Computed values

r2SCAN+rVV10 gives Li2LuBiTe4 (space group P2/m) a net moment of 0.0 μB per atom.
r2SCAN gives Pd7Se6 (space group Pm-3m) a net moment of 0.0 μB per atom.
r2SCAN predicts that YSbTe (space group P4/nmm) has a net moment of 0.0 μB per atom.
r2SCAN predicts that ScHfGe4 (space group C2/m) has a net moment of 0.0 μB per atom.
r2SCAN gives Zr2SnGe2Te (space group Cmcm) a net moment of 0.0 μB per atom.
r2SCAN+rVV10 gives Hf16Ta4TlC16Sb8 (space group C2/m) a net moment of 0.0 μB per atom.
rev-vdW-DF2 gives MoTeSe (space group R3m) a net moment of 0.0 μB per atom.
r2SCAN+U+rVV10 gives CoO2 (space group P-31m) a net moment of 0.0 μB per atom.
r2SCAN predicts that Ga3Al5O12 (space group R3) has a net moment of 0.0 μB per atom.
r2SCAN gives K4PtO5 (space group C2) a net moment of 0.0 μB per atom.
r2SCAN+rVV10 gives K3Y4Te8 (space group R-3m) a net moment of 0.0 μB per atom.
r2SCAN predicts that Gd4NiHf2O12 (space group P1) (remark: the magnetic order is undecided) has a net moment of 0.0 μB per atom.